{"formula": "YbTh(PO4)2", "sg": "C2", "xc": "r²SCAN", "electrons per atom (filled shells, Yb 5d)": 0.7, "band centre from the valence band top (filled shells, Yb 5d) [eV]": -8.00, "electrons per atom (filled shells, Yb 4f)": 13.9, "band centre from the valence band top (filled shells, Yb 4f) [eV]": -0.12, "electrons per atom (filled shells, Th 6d)": 1.2, "band centre from the valence band top (filled shells, Th 6d) [eV]": -8.81}
{"formula": "Zn(AsF6)F", "sg": "Imma", "xc": "r²SCAN", "electron density of states mass [m_e]": 0.72, "effective density of conduction states at 300 K [per cm³]": 1.5e+19, "distance to the next conduction band [eV]": 1.46, "hole mass [m_e]": 2.5, "hole density of states mass [m_e]": 3.0, "effective density of valence states at 300 K [per cm³]": 1.3e+20}